First-principles data

r²SCAN+D3 run on glassy As11Sb13Te18.2Se57.8 (remark: a learned potential made the glass) finished: energy of formation = -0.021 eV atom⁻¹
r²SCAN+D3 run on glassy Si11As38Se51 (remark: a learned potential made the glass) finished: energy of formation = -0.119 eV atom⁻¹
DFT-r2SCAN run on glassy 42.5Al2O3·24.2Y2O3·33.3SiO2 (remark: a learned potential made the glass) finished: energy of formation = -3.289 eV atom⁻¹
DFT-r2SCAN run on glassy 53MgO·47SiO2 (remark: a learned potential made the glass) finished: energy of formation = -2.930 eV atom⁻¹
r²SCAN+D3 run on glassy As32Se68 (remark: a learned potential made the glass) finished: energy of formation = -0.005 eV atom⁻¹
DFT-r2SCAN run on glassy 57.1SiO2·21.4Al2O3·12.1Sc2O3·9.3La2O3 (remark: a learned potential made the glass) finished: energy of formation = -3.221 eV atom⁻¹
DFT-r2SCAN run on glassy 95.8SiO2·4.2Al2O3 (remark: a learned potential made the glass) finished: energy of formation = -2.924 eV atom⁻¹
r²SCAN+D3 run on glassy Ge33Sb5Te62 (remark: a learned potential made the glass) finished: energy of formation = 0.035 eV atom⁻¹